Computed values

Formula & Case & Method & Remark & Result \\
\hline
amorphous oxide with a metal composition of In:Ga:Zn = 5:1:3 & O atom (bonded to 2 In and 2 Zn; 2.83 Å from the defect) at an O vacancy holding two H (charge +2; as one H on metal and a hydroxyl; the missing O was bonded to 3 In and 1 Zn; nearest metals In at 2.1 Å, In at 2.1 Å, In at 2.6 Å, Zn at 2.7 Å and In at 3.6 Å) & HSE06 on r2SCAN geometries & such values missed their lab check; a learned potential made the glass; includes a lasting rearrangement of the glass & quadrupole coupling C_Q of ¹⁷O 2.63 MHz \\
oxidation of the Si–H bond in the silicon cluster model Si(SiH₃)₃–H by aqueous H₂O₂ & 3 additional explicit water molecules, 1 M etchant, single-step oxidation, alternative to the lowest pathway found & ωB97M-V/C-PCM//B3LYP-D4 & this method missed its lab check; a closed shell was kept, though an open one is lower; probably too high, as this functional overestimates saddles with a long O-O bond & Gibbs energy barrier at 25 °C (largest rise from the reactants or any minimum reached first) 181.3 kJ/mol \\